We ran ωB97M-V/C-PCM//B3LYP-D4 on In-Sb bond breaking by acid hydrolysis (H3O⁺, aqueous) in the In(OH)2(H2O)-SbH2 cluster model of InSb (3 extra explicit H2O, [etchant] = 1 M, hydrolysis pathway) (remark: this method missed its lab check; the metal has fewer neighbors than in many solids, so may react far more easily than its film; the metal may hold too few waters; ωB97M-V's barriers on metals are below measured ones) and found that its Δ‡G at 25 °C (greatest increase from the reactants or any preceding local minimum) is 153.0 kJ mol⁻¹ and its log10(k_Eyring/s⁻¹) per bond at 25 °C with 1 mol/L etchant is -14.0.
We ran r2SCAN with a full core hole on an O atom (neighbours Ga at 1.93 Å (which has 4 O), In at 2.22 Å (6 O), Zn at 2.22 Å (4 O), In at 2.34 Å (6 O); 3.91 Å from the defect) at an O vacancy (charge +2; the missing O was bonded to 1 In and 2 Ga; nearest metals In at 1.9 Å, Ga at 2.5 Å, Ga at 2.6 Å, Ga at 3.0 Å and Ga at 3.3 Å) in amorphous In-Ga-Zn oxide (In:Ga:Zn = 2:3:1) (1 eV broadening, energy scale calibrated to ZnO's measured peak) (remark: such values missed their lab check; a learned potential made the glass) and found that its leading-edge position of the O K-edge XAS at σ_abs = 0.25 Mb is 532.08 eV, its intensity-weighted mean energy of the O K-edge absorption (528–548 eV) is 537.75 eV and its energy of the absorption maximum in the single-peaked O K-edge spectrum is 533.4 eV.
We ran hybrid DFT (HSE06) on an In atom (bonded to 5 O at 2.04 to 2.37 Å; 2.9 Å from the defect's centre; 2.2 Å into the amorphous InGaZnO4 from the interface) at a Ga vacancy with added H (charge 0; 2.8 Å into the amorphous InGaZnO4 from the interface) in a stack of amorphous SiO2 on amorphous InGaZnO4 (remark: one small model of the interface; includes a wider rearrangement of the stack) and found that its q_IAO(In) in the ground state is 1.21 e.
When the band of the Mo-O stretch of O bonded to Mo and Si (mixed with the Si-O stretch of O bonded to Mo and Si; one mode per cell) at the reacting site after the step O-MoCl4* + SiH4 → O-MoHCl3* + SiH3Cl (earlier: MoCl5 binds at O-H and loses Cl as HCl) on Q³ α-cristobalite SiO2(101) surface (4.9 SiOH nm⁻²) (cell area 1.6 nm²) is calculated with r2SCAN+rVV10 (remark: such values missed their lab check in r2SCAN+rVV10; noisy force constants; the product may have lower forms), the vibrational frequency in the harmonic approximation is 1020 1/cm and the harmonic band position after H → D exchange is 1015 1/cm.